Computed values

Compound & Space group & System & Functional & Remark & Result \\
\hline
CO/α-cristobalite SiO$_2$(101) with 4.9 Si–CH$_3$ nm⁻² & - & coverage 0.61 per nm², intact & HSE06-D3//r²SCAN+rVV10 & not checked against measurements; at best metastable, as a reacted form is lower in r2SCAN+rVV10 & adsorption energy (negative if bound) -0.15 eV \\
molybdenum (Mo) & Im$\bar{3}$m & step edge parallel to [1$\bar{1}$1] between (110) terraces, unreconstructed, one layer high, from the vicinal (6 5 -1) surface with terraces 14.1 Å wide & r²SCAN+rVV10 on rescaled PBEsol geometries & this method missed its lab check & step formation energy E$_{step}$ per unit cell along the step 486 meV; step formation energy β per unit length 178.1 meV/Å \\